Computed values

ScN$_2$H$_5$F$_2$ (#14) by r2SCAN+rVV10 => field gradient Vzz (Sc) 1.16 ×10²¹ V/m², field gradient's asymmetry (Sc) 0.95, quadrupole coupling size (Sc) 6.16 MHz, highest NQR line (Sc) 1.19 MHz
BiBa$_2$RbO (#123) by r2SCAN+rVV10 => field gradient Vzz (Rb) -10.1 ×10²¹ V/m², field gradient's asymmetry (Rb) 0.00, quadrupole coupling size (Rb) 32.5 MHz, highest NQR line (Rb) 16.3 MHz, field gradient Vzz (Ba) -19.0 ×10²¹ V/m², field gradient's asymmetry (Ba) 0.24
InCu$_6$O$_8$Cl (#225) by DFT (r2SCAN) => field gradient Vzz (Cu) -6.32 ×10²¹ V/m², field gradient's asymmetry (Cu) 0.09, quadrupole coupling size (Cu) 33.6 MHz, highest NQR line (Cu) 16.8 MHz, field gradient Vzz (In) 1.71 ×10²¹ V/m², field gradient's asymmetry (In) 0.28
ScMnAc$_2$S$_6$ (#14) by DFT (r2SCAN) => field gradient Vzz (Mn) -2.10 ×10²¹ V/m², field gradient's asymmetry (Mn) 0.86, quadrupole coupling size (Mn) 16.7 MHz, highest NQR line (Mn) 4.53 MHz, field gradient Vzz (Sc) -4.05 ×10²¹ V/m², field gradient's asymmetry (Sc) 0.86